Computed values

r2SCAN run on Ir (Fm-3m), free-standing 0.77 nm thick (100) film, 4 atomic layers, with 6.7 O atoms/nm² adsorbed in an ordered layer on the top face, 300 K, current along [001] (remark: not checked against measurements) finished: ballistic conductance per unit width = 14.8 G₀/nm, ballistic conductance per unit cross-sectional area = 1.48 ×10¹⁵ S/m², ballistic G/A as a fraction of the bulk value = 0.734, conductivity normalised by its bulk value at the same constant τ = 0.393, G_bal/G_bal,clean along the same crystal direction = 0.664
r2SCAN run on copper at the Mo(110)//bcc Ta(110) coincidence interphase boundary, replacing molybdenum 1.3 Å away from the interface, one solute atom every 0.63 nm², tantalum strained 1.1% and 1.1% to fit a 9:8 ratio of surface cells at 19.5° rotation (remark: not checked against measurements; an idealized interface, with no sites tried inside the Ta; an atom of the conductor has entered the other material) finished: segregation energy ΔE_seg from a bulk Mo substitutional site (negative if bound) = 0.21 eV
B2GP-PLYP-D3(BJ)//ωB97X-D3(BJ) run on the gas-phase dissociation Ca(O2CH)2 → Ca(O2CH) + O2CH (remark: not checked against measurements) finished: ΔE_diss(0 K) = 5.91 eV
HSE06+D3(BJ)//r²SCAN+rVV10 run on m-HfO2(-111)-supported Ta_4 cluster (bare support), without surface reaction (remark: the same calculation in r2SCAN+rVV10 missed its lab check) finished: energy of the heaped or upright form less the flat-lying form = 0.37 eV
RPBE run on a 3-atom In cluster on Al(111), lowest form found, unreacted with the surface (remark: the same calculation in r2SCAN+rVV10 missed its lab check) finished: E_b = [n E_adatom/slab − E_cluster/slab − (n − 1) E_slab]/n = 0.09 eV, energy cost of splitting off one atom as an isolated adatom = 0.17 eV, average energy per atom needed to remove all atoms of the cluster from the surface to vacuum as free atoms = 2.00 eV
ωB97X-D3(BJ) run on O-atom transfer RhCl(CO)(g) + N2O(g) → RhOCl(CO)(g) + N2(g) finished: Δ‡S at 298 K and 1 bar (triplet path, vs. separated reactants) = -127.0 J/(mol K), zero-point energy contribution to the activation enthalpy relative to the separated reactants on the triplet pathway = -4.3 kJ/mol
harmonic transition-state theory on RPBE//rev-vdW-DF2 run on MoO2I* → MoO2* + I* on the Si-terminated (10-11) surface of hexagonal MoSi2 (remark: the barrier may be too low, as DFT didn't follow the whole path) finished: log10 k_f(200 °C) in s⁻¹ = 5.1, log10 k_f(300 °C) in s⁻¹ = 6.3, log10 k_f(400 °C) in s⁻¹ = 7.2
r²SCAN-D4//ωB97X-D3(BJ) run on gas-phase electron–SiH3 collision process yielding the SiH2⁺ fragment ion, a neutral H atom and 2 free electrons (remark: not checked against measurements) finished: thermochemical threshold E_th(0 K) = 12.09 eV